First-principles data

DD-PBE0 on HSE06 geometries predicts that zinc-site copper (Cu_Zn) in zinc oxide (ZnO) (charge 0, spin 1/2, about Cs symmetry, nucleus: Zn with 4 O at 1.97 to 1.98 Å, 3.22 Å from the atom with the most spin, mean of 2 alike) (remark: its structure isn't quite that of the measured centre; the isotropic part lacks core polarization) has an isotropic ⁶⁷Zn hyperfine coupling a of 0.68 MHz and an axial ⁶⁷Zn hyperfine coupling b (A∥ = a + 2b) of 0.36 MHz.
r²SCAN on HSE06 geometries gives a zinc antisite on the gallium site (Zn_Ga) in monoclinic indium gallium zinc oxide (InGaZnO4) in P2/m (Ga and Zn ordered in rows, charge +1, spin 1, about Cs symmetry, nucleus: Zn with 4 O at 1.94 to 1.99 Å, 2.47 Å from the atom with the most spin, mean of 2 alike) (remark: a mean over unlike nuclei or directions; the isotropic part lacks core polarization) an isotropic ⁶⁷Zn hyperfine coupling a of -13.4 MHz and an axial ⁶⁷Zn hyperfine coupling b (A∥ = a + 2b) of 2.75 MHz.
HSE06 gives an arsenic–zinc defect pair (As_Si–Zn_Si) in Si (charge 0, spin 1/2, about Cs symmetry, nucleus: Zn with 3 Si at 2.34 to 2.42 Å and 1 As at 2.45 Å, part of the defect, 2.41 Å from the atom with the most spin) (remark: the isotropic part lacks core polarization) an isotropic ⁶⁷Zn hyperfine coupling a of -21.0 MHz and an axial ⁶⁷Zn hyperfine coupling b (A∥ = a + 2b) of 10.8 MHz.